DFT results

Sc8ThGe2S8 (C2) by DFT-r2SCAN → formation enthalpy -1.90 eV/atom
WRe3ON7H4 (Pm) by DFT-HSE06 → calculated VBM–CBM gap 0.83 eV